CMoNZr [P3], tin dopant on a zirconium site (Sn<sub>Zr</sub>) (3-fold site), substitution level 1/9
functional: AM05
remark: doubtful: it includes the strain energy of another functional's geometry
energy of substitution: 2.97 eV

Cl<sub>6</sub>Cu<sub>2</sub>Sn [R3], freestanding sheet, 2-layer stack
functional: r2SCAN+D3(BJ)
remark: doubtful
EA: 5.02 eV

Br<sub>6</sub>Na<sub>3</sub>Sc [P-31c], (0001) slab, 6.5 Å thin film
functional: GGA-PBEsol
calculated smallest valence-to-conduction band gap at the same k-point: 3.509 eV

CaZrV2O8 [I-4m2], W substituting for V (site 1 of 2), 1 in 6
functional: HSE
calculated width of the largest electronic gap close to E<sub>F</sub>: 3.801 eV
calculated electronic gap between occupied and empty levels: 0.000 eV

NbO<sub>9</sub>Sr<sub>3</sub>Ti<sub>2</sub> [Cmmm]
functional: r²SCAN
density of states within about 0.4 eV of the Fermi energy: 0.189 states/eV per atom

Cr3AgO8 [P-1], neutral Cu interstitial, 36-atom cell
functional: r²SCAN
total spin magnetic moment of the cell: 10 μ_B
highest spin magnetic moment among all atomic sites: 2.445 μ_B

NpO<sub>5</sub>Se [P2<sub>1</sub>/m]
functional: EV93
calculated band gap: 0.26 eV

Cd<sub>2</sub>CsP<sub>2</sub>Rb [P-3m1], neutral antisite cesium on the rubidium sublattice (Cs<sub>Rb</sub>), 24-atom simulation cell
functional: r²SCAN
mean outward displacement of first-shell atoms from the defect site: 0.034 Å
maximum atomic displacement in the host lattice: 0.051 Å

Ga<sub>2</sub>SSe, freestanding sheet
functional: MS0
EA: 3.54 eV

MnAu2Ga [Pmmm], neutral Ga-on-Mn antisite, 32-atom cell
functional: PBEsol+DMFT
largest long-lived d-shell local moment in the paramagnetic state: 3.770 μ_B
highest instantaneous on-site magnetic moment of the d electrons: 3.867 μ_B

hexagonal LiO [P63/mmc], Co substituting for Li (site 1 of 2), 1 in 36
functional: GGA-PBEsol
total spin magnetic moment of the cell: 2 μ_B
highest spin magnetic moment among all atomic sites: 1.718 μ_B

Al<sub>4</sub>TaTi<sub>3</sub> [P4/mmm]
functional: r²SCAN
density of states within about 0.4 eV of the Fermi energy: 0.712 states/eV per atom